Rh3Ti2Mg (P4/mmm) by HSE06 (remark: without LO-TO splitting) => highest-frequency Γ mode without LO–TO splitting 332 cm⁻¹
TiNb2Mo (F-43m) by PBEsol => average volume per atom 16.4 Å³/atom
Ti4NO (P2/m) by HSE06 => average volume per atom 12.0 Å³/atom
RhKSe2 (P-3m1) by r2SCAN => crystallographic density D_x 5.385 g cm⁻³, mean nearest-neighbor separation 2.716 Å, lattice parameter a 3.835 Å, unit-cell parameter c 7.263 Å, average nearest-neighbor distance at the 8-coordinate K site 3.358 Å
Heusler MnCo2Sb (Fm-3m), at a pressure of 1.5 GPa by SCAN+rVV10 => average volume per atom 13.1 Å³/atom
ZnNiAuSr (R3m) by BEEF-vdW => formation energy from the elements -0.31 eV atom⁻¹
ordered In0.5Ga0.5S (I4/mcm) by HSE06 => electronic DOS in a window of about ±0.4 eV centered on the Fermi energy 0.072 states/eV per atom
ordered Hf0.5Zr0.5STe (P-3m1) by r²SCAN+rVV10 (remark: without LO-TO splitting) => highest-frequency Γ mode without LO–TO splitting 315 cm⁻¹